inverse spinel nickel gallate (space group Imma), point defect N_O (next to 3 Ga and 1 Ni), 1 in every 16 substituted by WC (remark: not the ground state; doubtful: it includes the strain energy of another functional's geometry) -> substitution energy 2.9 eV